Computed values

compound  symmetry  theory  remark  enthalpy of mixing ΔH_mix from the P4/mmm end members CoRu2Cu and CoAl2Cu [meV/atom]
Co2AlRu3Cu2  I4mm  PET-OMat-S (machine-learned potential)  doubtful: the cell and its end members may not have kept one structure  -52.13